rev-vdW-DF2 predicts that the band of the bend of CH bonded to two C and Pt (mixed with the bend of CH bonded to two C and Ir; the 3rd highest in wavenumber of 4 such; 2 modes per cell) at the reacting site after the step Pt(MeCp)Me3 → Pt(MeCp)Me2* + Me* on pristine Ir(111) slab (1.0 nm² cell) (remark: not checked against measurements; other bonds also changed, which the equation doesn't show; the product may have lower forms) has an infrared intensity (per cell, field normal to the surface) of 2.2 km/mol.

PBEsol on r²SCAN geometries predicts that vacancy-mediated Cr diffusion in Ni2Al3 (P-3m1) (on Al's site, paired with a vacancy of Al) (remark: the same calculation in r2SCAN missed its lab check; an upper bound) has an activation energy of diffusion at a fixed vacancy concentration of 0.55 eV.

RPBE//r²SCAN+rVV10 predicts that the reaction O-H* + SiH3(NiPr2) → O-SiH3* + HNiPr2 (first ligand exchange) on Si(111), with one OH on each top Si atom (1.15 nm² cell) (remark: r2SCAN+rVV10 missed its lab check on barriers) has an activation barrier (from the adsorbed state) of 0.60 eV, a transition-state energy (relative to the separated reactants) of 1.06 eV, a reverse barrier (from the adsorbed products) of 1.33 eV and an overall barrier (largest rise from any state to a later one, desorption included) of 1.06 eV.

r²SCAN ΔSCF on r²SCAN+rVV10 geometries gives a C atom (bonded to 2 H, N and C; one of 3 alike) of intact adsorbed NEt3 on bare Co(0001) (coverage 1.19 per nm²) (remark: not checked against measurements; the hole is probably overscreened in this small cell) a core-level C 1s binding-energy shift (relative to C bonded to 2 H, N and C in gaseous NEt3, after adding the adsorbate-free surface's work function) of -0.14 eV and a final-state (screening) part of the C 1s shift (relative to C bonded to 2 H, N and C in gaseous NEt3, after adding the adsorbate-free surface's work function) of -1.93 eV.

ωB97M-V//ωB97X-D3(BJ) gives the product complex of the gas-phase protolysis Ru(Me-amd)2(CO)2 + HCl → Ru(Me-amd)Cl(CO)2 + HMe-amd (singlet; HMe-amd: N,N'-dimethylacetamidine, Me-amd: N,N'-dimethylacetamidinate) (remark: not checked against measurements) an enthalpy at 298 K relative to the separated reactants of -128.7 kJ/mol.

HSE06-D3//r²SCAN+rVV10 predicts that TaCl5 on the unpassivated (111) face of bixbyite-phase In2O3 (coverage 0.56 per nm², intact) (remark: not checked against measurements; partly dissociated, with a bond stretched by over 18%; at best metastable, as a reacted form is lower in r2SCAN+rVV10) has an adsorption energy (negative if bound) of -3.29 eV.

GGA-PBEsol gives a kink in the step along [011] on the (100) surface of Rh (Fm-3m) (unreconstructed, from the vicinal (29 -5 3) surface with kinks 10.7 Å apart and terraces 9.7 Å wide, mean over the Rh atoms with 10 neighbours within 3.20 Å) an outward displacement from the bulk site (normal to the vicinal surface) of 0.04 Å, a mean change in its bond lengths from the bulk of -0.4 % and a centre of its occupied d states (relative to the Fermi level) of -2.75 eV.

HSE06 predicts that a gallium vacancy near the interface of HfO2 with the (110) surface of GaAs (7.1 Å into the GaAs from interface 2, the lower (110) face of GaAs against HfO2, at a site bonded to 4 As) (remark: one site in one model; a metastable level; the defect moves or rebonds away from this site; this method missed its lab check) has a transition level above valence band of amorphous HfO2 (+1/0) of 4.03 eV, a transition level below conduction band of amorphous HfO2 (+1/0) of 1.53 eV, a transition level above valence band of GaAs (+1/-1) of 0.45 eV, a transition level above valence band of GaAs (0/-1) of 0.07 eV, a transition level below conduction band of GaAs (0/-1) of 1.18 eV and a transition level above valence band of amorphous HfO2 (0/-1) of 3.27 eV.

RPBE//rev-vdW-DF2 predicts that the reaction Cu(P(CH3)3)(Cp)* → Cu(cyclo[CCHCHCHCH])(P(CH3)3)* + H* on Al-terminated θ-CuAl2(001) precovered with 2.7 CH3CH(CH2)CH3 per nm² (1.83 nm² cell) (remark: the surface itself rearranges; a bond is so stretched that an adsorbate may be little more than its pieces; the layer rearranges into a higher form than its reference, and a lower one may exist; the barrier may be far too high, as the path may not begin at the reactant's lowest pose; the search may have missed a lower arrangement of the layer; the reactant is unbound in this method, so this means little) has an activation barrier from the adsorbed reactant of 0.44 eV.

optB86b-vdW predicts that a bilayer of GaSe-type GaInS2 (S-In-Ga-S from the bottom) on SnSe2 in AbC BccB stacking (sites lettered from the bottom, anions in capitals, strained to a common lattice) (remark: not checked against measurements) has a valence band maximum relative to the vacuum above of -5.692 eV and a conduction band minimum relative to the vacuum above of -5.078 eV.

HSE06 on r²SCAN geometries gives an O atom (bonded to 2 In and 1 Ga at 1.89 to 2.19 Å) in amorphous phase of In-Ga-Zn-O with 10:1:1 cation stoichiometry (defect-free, quenched sample 5) (remark: such values missed their lab check; a learned potential made the glass) a quadrupole coupling C_Q of ¹⁷O of 5.27 MHz.

r²SCAN+rVV10 gives the band of the antisymmetric N-C stretch of CH3 bonded to N (mixed with the rock of CH3 bonded to N; one mode per cell) at the reacting site before the step NMe2* + H* → HNMe2 (earlier: HNMe2 dissociates at a bond to H) on pristine Ru(0001) slab (1.0 nm² cell) (remark: not checked against measurements) an infrared intensity (per cell, field normal to the surface) of 0.1 km/mol.

harmonic transition-state theory on rev-vdW-DF2 predicts that the reaction Sc(Me-amd)Cp2* → Sc(Me-amd)(Cp)* + (Cp)* on Al/Sc-terminated Al3Sc(111) precovered with 15.3 Al per nm² (2.03 nm² cell, Me-amd: N,N'-dimethylacetamidinate) (remark: this method missed its lab check on clean surfaces' barriers; the surface itself rearranges; the layer rearranges into a higher form than its reference, and a lower one may exist; the path may rise further; only an estimate, as no saddle converged; may be too fast, as any rise to the separated fragments isn't counted) has a log10 of the forward rate constant in s⁻¹ (200 °C) of 2.8, a log10 of the forward rate constant in s⁻¹ (300 °C) of 4.3, a log10 of the forward rate constant in s⁻¹ (400 °C) of 5.4 and a log10 of the reaction probability per collision from the gas (300 °C) of -6.1.

r²SCAN on r²SCAN+rVV10 geometries predicts that an O atom (bonded to C; O-C 1.15 Å) of intact adsorbed Cr(CO)6 on hydroxylated monoclinic HfO2(-111), with 2.3 terminal OH and 2.3 bridging OH per nm² (coverage 0.76 per nm²) (remark: a bond of the surface opens) has a Bader charge of O (ground state) of -1.15 e, a Bader charge of O (with the core hole, counting its charge) of -0.68 e and an adsorbate's gain of Bader electrons with the core hole (which overstates the charge transfer) of 0.16.

HSE06 ΔSCF on r²SCAN+rVV10 geometries predicts that a C atom (in C4H10GaO3; bonded to 2 H, C and Ga; one of 2 alike) of the adsorbed product of the step O-GaEt2* + O3 → O-GaEt(CH2CH2-OOOH)* (earlier: GaEt3 binds at O-H and loses Et as C2H6) on silanol-terminated SiO2 (α-cristobalite, (101) face) with 4.9 single ≡Si–OH sites per nm² (coverage 0.61 per nm²) (remark: not checked against measurements; the product may have lower forms) has a core-level C 1s binding-energy shift (relative to C bonded to 2 H, C and Ga in gaseous GaEt3) of -0.08 eV.

HSE06 on r²SCAN geometries gives InAlP2 (space group P-4m2) in which Zn replaces 6.25% of the Al atoms (6.8×10²⁰ cm⁻³) (ordered alloy, periodic array of neutral dopants, at the undoped r2SCAN lattice, no spin-orbit coupling) (remark: not checked against measurements) a Fermi level below the valence band edge (undoped host with as many holes in rigid bands) of 0.219 eV and a density of states at the Fermi level (undoped host with as many holes in rigid bands) of 6.5e+21 per eV per cm³.